Within DFT (r2SCAN), a Zn atom (bonded to 4 O; to 5 O without the defect; 3.43 Å from the defect) at interstitial H (charge -1; as a hydroxyl; nearest metals In at 2.2 Å, Zn at 2.4 Å, Zn at 2.5 Å, In at 2.5 Å and In at 2.9 Å) in amorphous In-Ga-Zn-O (In:Ga:Zn = 5:1:6) (remark: not checked against measurements; a learned potential made the glass; metals trap two of the electrons, and in HSE06 such forms are almost never as stable as charge +1; includes a lasting rearrangement of the glass; without the cell's charged background, about 0.2 eV higher per unit of positive charge; with the core hole its sign may differ) is found to have an initial-state Zn 1s binding-energy shift (relative to its element's mean in the defect-free film) of -0.06 eV and an initial-state Zn 1s binding-energy shift (relative to the same atom without the defect) of 0.28 eV. Within DFT (r2SCAN), a Zn atom (bonded to 4 O; 2.50 Å from the defect) at interstitial H (charge -1; as a hydroxyl; nearest metals Zn at 2.5 Å, Ga at 2.7 Å, Ga at 2.8 Å, Zn at 2.8 Å and In at 2.9 Å) in a-InGaZnO4 model prepared by cooling at 3 K/ps (remark: not checked against measurements; a learned potential made the glass; metals trap two of the electrons, and in HSE06 such forms are almost never as stable as charge +1; without the cell's charged background, about 0.2 eV higher per unit of positive charge; with the core hole its sign may differ) is found to have an initial-state Zn 1s binding-energy shift (relative to its element's mean in the defect-free film) of -0.01 eV and an initial-state Zn 1s binding-energy shift (relative to the same atom without the defect) of -0.29 eV. A Zn atom (neighbours O at 1.92, 1.96 and 2.00 Å; H at 1.69 Å; nearest metal Zn at 3.01 Å; 1.69 Å from the defect) at interstitial H (charge -1; as H on metal; nearest metals Zn at 1.7 Å, Zn at 1.8 Å, In at 2.2 Å, Zn at 3.3 Å and Zn at 3.3 Å) in In-Zn-O in the amorphous phase (In:Zn at. ratio 1:1) was studied in DFT (r2SCAN) (remark: not checked against measurements; a learned potential made the glass; usually not the lowest form at this charge; includes a lasting rearrangement of the glass; without the cell's charged background, about 0.2 eV higher per unit of positive charge; with the core hole its sign may differ), where its initial-state Zn 1s binding-energy shift (relative to its element's mean in the defect-free film) equals 0.35 eV and its initial-state Zn 1s binding-energy shift (relative to the same atom without the defect) equals 0.46 eV. A Zn atom (bonded to 5 O; 2.73 Å from the defect) at interstitial H (charge -1; as a hydroxyl; nearest metals Zn at 2.3 Å, Zn at 2.4 Å, Ga at 2.4 Å, Zn at 2.7 Å and Zn at 2.9 Å) in amorphous In-Ga-Zn-O (In:Ga:Zn = 1:3:6) was studied in DFT (r2SCAN) (remark: not checked against measurements; a learned potential made the glass; metals trap two of the electrons, and in HSE06 such forms are almost never as stable as charge +1; without the cell's charged background, about 0.2 eV higher per unit of positive charge; with the core hole its sign may differ), where its initial-state Zn 1s binding-energy shift (relative to its element's mean in the defect-free film) equals 0.23 eV and its initial-state Zn 1s binding-energy shift (relative to the same atom without the defect) equals -0.05 eV. A Zn atom (bonded to 4 O; 3.78 Å from the defect) at an O vacancy holding one H (charge -1; as H on metal; the missing O was bonded to 1 In, 1 Ga and 2 Zn; nearest metals In at 1.7 Å, In at 2.1 Å, Zn at 2.2 Å, Ga at 2.7 Å and Zn at 3.2 Å) in amorphous In-Ga-Zn-O (In:Ga:Zn = 1:1:2) was studied in DFT (r2SCAN) (remark: not checked against measurements; a learned potential made the glass; metals trap two of the electrons, and in HSE06 such forms are almost never as stable as charge +1; includes a lasting rearrangement of the glass; without the cell's charged background, about 0.2 eV higher per unit of positive charge; with the core hole its sign may differ), where its initial-state Zn 1s binding-energy shift (relative to its element's mean in the defect-free film) equals 0.34 eV and its initial-state Zn 1s binding-energy shift (relative to the same atom without the defect) equals -0.23 eV. Within DFT (r2SCAN), a Zn atom (bonded to 5 O; 2.37 Å from the defect) at interstitial H (charge +1; as a hydroxyl; nearest metals Zn at 2.3 Å, Zn at 2.4 Å, Zn at 2.4 Å, Zn at 2.5 Å and Zn at 2.9 Å) in In-Zn-O in the amorphous phase (In:Zn at. ratio 1:5) (remark: not checked against measurements; a learned potential made the glass; includes a lasting rearrangement of the glass; without the cell's charged background, about 0.2 eV higher per unit of positive charge; with the core hole its sign may differ) is found to have an initial-state Zn 1s binding-energy shift (relative to its element's mean in the defect-free film) of -0.30 eV and an initial-state Zn 1s binding-energy shift (relative to the same atom without the defect) of -0.09 eV. A Zn atom (bonded to 4 O; 3.43 Å from the defect) at interstitial H (charge -1; as H on metal; nearest metals Zn at 1.6 Å, Zn at 1.8 Å, Zn at 2.3 Å, Zn at 3.1 Å and In at 3.3 Å) in In-Zn-O in the amorphous phase (In:Zn at. ratio 1:2) was studied in DFT (r2SCAN) (remark: not checked against measurements; a learned potential made the glass; usually not the lowest form at this charge; includes a lasting rearrangement of the glass; without the cell's charged background, about 0.2 eV higher per unit of positive charge; with the core hole its sign may differ), where its initial-state Zn 1s binding-energy shift (relative to its element's mean in the defect-free film) equals -0.08 eV and its initial-state Zn 1s binding-energy shift (relative to the same atom without the defect) equals -0.13 eV. Within DFT (r2SCAN), a Zn atom (bonded to 4 O; 3.72 Å from the defect) at an O vacancy (charge 0; the missing O was bonded to 4 Zn; nearest metals Zn at 1.5 Å, Zn at 1.5 Å, Zn at 1.8 Å, Ga at 2.9 Å and Zn at 3.0 Å) in amorphous Ga-Zn oxide (Ga:Zn = 1:2) (remark: not checked against measurements; a learned potential made the glass; with the core hole its sign may differ) is found to have an initial-state Zn 1s binding-energy shift (relative to its element's mean in the defect-free film) of -0.05 eV and an initial-state Zn 1s binding-energy shift (relative to the same atom without the defect) of 0.19 eV. Within DFT (r2SCAN), a Zn atom (bonded to 5 O; to 4 O without the defect; 3.43 Å from the defect) at an O vacancy holding one H (charge +1; as H on metal; the missing O was bonded to 1 In, 1 Ga and 2 Zn; nearest metals Ga at 1.7 Å, In at 2.2 Å, Zn at 2.9 Å, Zn at 3.0 Å and Zn at 3.0 Å) in amorphous In-Ga-Zn-O (In:Ga:Zn = 3:1:2) (remark: not checked against measurements; a learned potential made the glass; includes a lasting rearrangement of the glass; without the cell's charged background, about 0.2 eV higher per unit of positive charge; with the core hole its sign may differ) is found to have an initial-state Zn 1s binding-energy shift (relative to its element's mean in the defect-free film) of 0.21 eV and an initial-state Zn 1s binding-energy shift (relative to the same atom without the defect) of 0.20 eV. Within DFT (r2SCAN), a Zn atom (bonded to 5 O; to 4 O without the defect; 3.88 Å from the defect) at interstitial H (charge -1; as H on metal; nearest metals Zn at 1.6 Å, Zn at 1.9 Å, Zn at 2.6 Å, Zn at 2.8 Å and Zn at 2.9 Å) in amorphous In-Ga-Zn-O (In:Ga:Zn = 1:1:4) (remark: not checked against measurements; a learned potential made the glass; usually not the lowest form at this charge; includes a lasting rearrangement of the glass; without the cell's charged background, about 0.2 eV higher per unit of positive charge; with the core hole its sign may differ) is found to have an initial-state Zn 1s binding-energy shift (relative to its element's mean in the defect-free film) of -0.37 eV and an initial-state Zn 1s binding-energy shift (relative to the same atom without the defect) of -0.16 eV. Within DFT (r2SCAN), a Zn atom (bonded to 5 O; to 4 O without the defect; 2.35 Å from the defect) at interstitial H (charge +1; as a hydroxyl; nearest metals Zn at 2.3 Å, Ga at 2.4 Å, Zn at 2.9 Å, Zn at 3.0 Å and In at 3.0 Å) in amorphous In-Ga-Zn-O (In:Ga:Zn = 2:1:1) (remark: not checked against measurements; a learned potential made the glass; the structure isn't a minimum in HSE06; without the cell's charged background, about 0.2 eV higher per unit of positive charge; with the core hole its sign may differ) is found to have an initial-state Zn 1s binding-energy shift (relative to its element's mean in the defect-free film) of 0.32 eV and an initial-state Zn 1s binding-energy shift (relative to the same atom without the defect) of 0.15 eV. Within DFT (r2SCAN), a Zn atom (bonded to 4 O; to 5 O without the defect; 2.53 Å from the defect) at an O vacancy (charge +2; the missing O was bonded to 2 In, 1 Ga and 1 Zn; nearest metals In at 2.1 Å, Ga at 2.2 Å, Zn at 2.5 Å, Zn at 3.6 Å and In at 3.6 Å) in amorphous In-Ga-Zn-O (In:Ga:Zn = 1:3:2) (remark: not checked against measurements; a learned potential made the glass; without the cell's charged background, about 0.2 eV higher per unit of positive charge; with the core hole its sign may differ) is found to have an initial-state Zn 1s binding-energy shift (relative to its element's mean in the defect-free film) of 0.10 eV and an initial-state Zn 1s binding-energy shift (relative to the same atom without the defect) of 0.15 eV. A Zn atom (bonded to 4 O; 3.46 Å from the defect) at an O vacancy holding two H (charge +2; as one H on metal and a hydroxyl; the missing O was bonded to 1 In and 2 Zn; nearest metals Zn at 1.9 Å, In at 2.2 Å, Zn at 2.4 Å, In at 3.1 Å and Zn at 3.6 Å) in amorphous In-Ga-Zn-O (In:Ga:Zn = 2:1:3) was studied in DFT (r2SCAN) (remark: not checked against measurements; a learned potential made the glass; without the cell's charged background, about 0.2 eV higher per unit of positive charge; with the core hole its sign may differ), where its initial-state Zn 1s binding-energy shift (relative to its element's mean in the defect-free film) equals 0.05 eV and its initial-state Zn 1s binding-energy shift (relative to the same atom without the defect) equals 0.10 eV. Within DFT (r2SCAN), a Zn atom (neighbours O at 1.99, 1.99 and 2.00 Å; H at 1.78 Å; nearest metal In at 3.10 Å; 1.78 Å from the defect) at an O vacancy holding one H (charge +1; as H on metal; the missing O was bonded to 1 In and 3 Zn; nearest metals In at 2.0 Å, Zn at 2.1 Å, Zn at 2.2 Å, Zn at 2.7 Å and Zn at 3.2 Å) in amorphous In-Ga-Zn oxide (In:Ga:Zn = 3:1:1) (remark: not checked against measurements; a learned potential made the glass; without the cell's charged background, about 0.2 eV higher per unit of positive charge; with the core hole its sign may differ) is found to have an initial-state Zn 1s binding-energy shift (relative to its element's mean in the defect-free film) of 0.93 eV and an initial-state Zn 1s binding-energy shift (relative to the same atom without the defect) of 0.82 eV. Within DFT (r2SCAN), a Zn atom (bonded to 4 O; to 5 O without the defect; 3.15 Å from the defect) at interstitial H (charge -1; as H on metal; nearest metals Ga at 1.6 Å, Ga at 2.4 Å, Ga at 2.9 Å, Ga at 3.0 Å and Zn at 3.1 Å) in Ga-Zn-O in the amorphous phase (Ga:Zn at. ratio 5:1) (remark: not checked against measurements; a learned potential made the glass; usually not the lowest form at this charge; without the cell's charged background, about 0.2 eV higher per unit of positive charge; with the core hole its sign may differ) is found to have an initial-state Zn 1s binding-energy shift (relative to its element's mean in the defect-free film) of 0.07 eV and an initial-state Zn 1s binding-energy shift (relative to the same atom without the defect) of 0.08 eV. Within DFT (r2SCAN), a Zn atom (neighbours O at 1.96, 1.99 and 2.01 Å; H at 1.78 Å; nearest metal Zn at 2.80 Å; 1.78 Å from the defect) at an O vacancy holding one H (charge +1; as H on metal; the missing O was bonded to 1 In and 3 Zn; nearest metals In at 1.9 Å, Zn at 2.0 Å, Zn at 2.0 Å, Zn at 2.3 Å and Zn at 3.4 Å) in In-Zn-O in the amorphous phase (In:Zn at. ratio 1:3) (remark: not checked against measurements; a learned potential made the glass; includes a lasting rearrangement of the glass; without the cell's charged background, about 0.2 eV higher per unit of positive charge; with the core hole its sign may differ) is found to have an initial-state Zn 1s binding-energy shift (relative to its element's mean in the defect-free film) of 0.56 eV and an initial-state Zn 1s binding-energy shift (relative to the same atom without the defect) of 0.56 eV. Within DFT (r2SCAN), a Zn atom (bonded to 3 O and 1 H; to 4 O without the defect; 1.69 Å from the defect) at an O vacancy holding one H (charge -1; as H on metal; the missing O was bonded to 2 Ga and 1 Zn; nearest metals Ga at 1.3 Å, Ga at 2.0 Å, Zn at 2.1 Å, Ga at 3.1 Å and Ga at 3.3 Å) in Ga-Zn-O in the amorphous phase (Ga:Zn at. ratio 2:1) (remark: not checked against measurements; a learned potential made the glass; metals trap two of the electrons, and in HSE06 such forms are almost never as stable as charge +1; without the cell's charged background, about 0.2 eV higher per unit of positive charge; with the core hole its sign may differ) is found to have an initial-state Zn 1s binding-energy shift (relative to its element's mean in the defect-free film) of 0.82 eV and an initial-state Zn 1s binding-energy shift (relative to the same atom without the defect) of 0.52 eV. A Zn atom (bonded to 4 O; 3.76 Å from the defect) at an O vacancy (charge 0; the missing O was bonded to 2 Ga and 1 Zn; nearest metals Ga at 1.4 Å, Ga at 1.7 Å, Zn at 2.0 Å, Zn at 3.0 Å and In at 3.2 Å) in amorphous In-Ga-Zn-O (In:Ga:Zn = 2:1:2) was studied in DFT (r2SCAN) (remark: not checked against measurements; a learned potential made the glass; with the core hole its sign may differ), where its initial-state Zn 1s binding-energy shift (relative to its element's mean in the defect-free film) equals 0.18 eV and its initial-state Zn 1s binding-energy shift (relative to the same atom without the defect) equals -0.03 eV. Within DFT (r2SCAN), a Zn atom (with a share of the trapped electrons; neighbours O at 1.93, 2.13 and 2.35 Å; nearest metal In at 2.79 Å; 1.62 Å from the defect) at an O vacancy (charge 0; the missing O was bonded to 3 In and 1 Zn; nearest metals Zn at 1.6 Å, In at 2.0 Å, In at 2.2 Å, In at 2.4 Å and In at 3.6 Å) in amorphous In-Ga-Zn oxide (In:Ga:Zn = 5:1:3) (remark: not checked against measurements; a learned potential made the glass; it may ionize in a larger cell; with the core hole its sign may differ) is found to have an initial-state Zn 1s binding-energy shift (relative to its element's mean in the defect-free film) of 1.02 eV and an initial-state Zn 1s binding-energy shift (relative to the same atom without the defect) of 0.43 eV. Within DFT (r2SCAN), a Zn atom (bonded to 4 O; 3.57 Å from the defect) at interstitial H (charge -1; as H on metal; nearest metals In at 1.7 Å, In at 2.4 Å, In at 3.1 Å, Zn at 3.3 Å and Zn at 3.6 Å) in amorphous In-Ga-Zn-O (In:Ga:Zn = 4:2:3) (remark: not checked against measurements; a learned potential made the glass; usually not the lowest form at this charge; without the cell's charged background, about 0.2 eV higher per unit of positive charge; with the core hole its sign may differ) is found to have an initial-state Zn 1s binding-energy shift (relative to its element's mean in the defect-free film) of -0.35 eV and an initial-state Zn 1s binding-energy shift (relative to the same atom without the defect) of -0.22 eV. Within DFT (r2SCAN), a Zn atom (bonded to 4 O; 2.45 Å from the defect) at interstitial H (charge -1; as a hydroxyl; nearest metals Zn at 2.4 Å, Ga at 2.5 Å, Zn at 2.6 Å, Ga at 2.7 Å and Zn at 2.7 Å) in amorphous In-Ga-Zn-O (In:Ga:Zn = 1:2:1) (remark: not checked against measurements; a learned potential made the glass; it may ionize in a larger cell; metals trap two of the electrons, and in HSE06 such forms are almost never as stable as charge +1; without the cell's charged background, about 0.2 eV higher per unit of positive charge; with the core hole its sign may differ) is found to have an initial-state Zn 1s binding-energy shift (relative to its element's mean in the defect-free film) of -0.13 eV and an initial-state Zn 1s binding-energy shift (relative to the same atom without the defect) of -0.06 eV. A Zn atom (bonded to 4 O; to 3 O without the defect; 2.75 Å from the defect) at an O vacancy (charge +2; the missing O was bonded to 4 Zn; nearest metals Zn at 1.9 Å, Zn at 2.4 Å, Zn at 2.7 Å, Zn at 2.8 Å and Ga at 3.1 Å) in amorphous Ga-Zn oxide (Ga:Zn = 1:5) was studied in DFT (r2SCAN) (remark: not checked against measurements; a learned potential made the glass; includes a lasting rearrangement of the glass; without the cell's charged background, about 0.2 eV higher per unit of positive charge; with the core hole its sign may differ), where its initial-state Zn 1s binding-energy shift (relative to its element's mean in the defect-free film) equals 0.35 eV and its initial-state Zn 1s binding-energy shift (relative to the same atom without the defect) equals -0.20 eV.